Computed values

Hf<sub>6</sub>HgPb<sub>2</sub> (P-62m) by r²SCAN+rVV10 → density of states within about 0.4 eV of the Fermi energy 0.633 states/eV per atom